Computed values

r2SCAN+rVV10 gives rhombohedral BiAuIn4Se8 [R3m] a distance between the nearest gold and selenium atoms of 2.53 Å, a distance between the nearest indium and selenium atoms of 2.61 Å and a distance between the nearest bismuth and selenium atoms of 2.84 Å.